## palladium tin silicide (Pd6Sn2Si), (10-10)-oriented film, thickness t ≈ 12 Å (ordered-cell indices), Ag substitution at the outermost Pd sites
DFT (PBEsol) results
mean NN distance: 2.534 angstrom
distance between the outermost atomic planes: 10.53 angstrom
distance from a substituent to the closest unsubstituted atom of the slab: 2.705 angstrom

## Al3PAs2 (space group Imm2), (010) surface plane, 17.9 Å thin film
r2SCAN meta-GGA results
mean NN distance: 2.393 angstrom
slab thickness between the outermost nuclei: 16.29 angstrom
closest atom–atom distance: 2.337 angstrom

## gallium aluminum phosphide (GaAlP2) (space group P21/m), (001) surface plane, 12.9 Å thin film
HSE06 hybrid DFT results
mean NN distance: 2.325 angstrom
slab thickness between the outermost nuclei: 11.51 angstrom
closest atom–atom distance: 2.235 angstrom

## BZrN2Cl (space group I-4m2), (100) surface plane, 3.9 Å thin film
r2SCAN meta-GGA results
mean NN distance: 1.646 angstrom
closest atom–atom distance: 1.307 angstrom

## Ca-Au-Cu compound Ca2Au2Cu (space group Immm), (100) surface plane, 6.3 Å thin film
r2SCAN meta-GGA results
mean NN distance: 2.759 angstrom
slab thickness between the outermost nuclei: 4.113 angstrom
closest atom–atom distance: 2.576 angstrom

## scandium zirconium selenide (ScZrSe), (101)-oriented film, thickness t ≈ 10 Å (ordered-cell indices), Ga substitution at the outermost Sc sites
DFT (PBEsol) results
mean NN distance: 2.627 angstrom
distance between the outermost atomic planes: 10.77 angstrom
distance from a substituent to the closest unsubstituted atom of the slab: 2.698 angstrom

## Hf-Co-Ni compound Hf2CoNi6, (001)-oriented film, thickness t ≈ 12 Å (ordered-cell indices), Ru substitution at the outermost Ni sites
DFT (PBEsol) results
mean NN distance: 2.464 angstrom
distance between the outermost atomic planes: 10.28 angstrom
distance from a substituent to the closest unsubstituted atom of the slab: 2.514 angstrom

## Hg2Zn3S4Se (space group Cm), (010) surface plane, 7.9 Å thin film
HSE06 hybrid DFT results
mean NN distance: 2.344 angstrom
slab thickness between the outermost nuclei: 6.545 angstrom
closest atom–atom distance: 2.267 angstrom

## NiB (space group Cmcm), (001) surface, 10.4 Å film
r2SCAN meta-GGA results
mean NN distance: 1.928 angstrom
slab thickness between the outermost nuclei: 8.795 angstrom
closest atom–atom distance: 1.782 angstrom

## LaNi2Ga (space group R-3m), (11-20) surface, 12.4 Å film
r2SCAN meta-GGA results
mean NN distance: 2.491 angstrom
slab thickness between the outermost nuclei: 10.80 angstrom
closest atom–atom distance: 2.371 angstrom

## perovskite YbVO3, (001) surface plane, 7.8 Å thin film
DFT (PBEsol) results
mean NN distance: 1.949 angstrom
slab thickness between the outermost nuclei: 6.990 angstrom
closest atom–atom distance: 1.756 angstrom

## ScNi2B2C (space group I4/mmm), (100) surface, 8.4 Å film
r2SCAN meta-GGA results
mean NN distance: 1.799 angstrom
slab thickness between the outermost nuclei: 6.783 angstrom
closest atom–atom distance: 1.440 angstrom